Calculated properties

β-silicon nitride, point defect K_{Si} / DFT-r2SCAN (remark: this charge state isn't settled) / distance from the K atom to its nearest neighbour, N (charge +2): 2.25 Å / displacement of the K atom from the lattice site (charge +2): 1.44 Å / distance from the K atom to its nearest neighbour, N (charge +1): 2.26 Å / displacement of the K atom from the lattice site (charge +1): 1.37 Å / distance from the K atom to its nearest neighbour, N (charge -2): 2.44 Å / displacement of the K atom from the lattice site (charge -2): 2.33 Å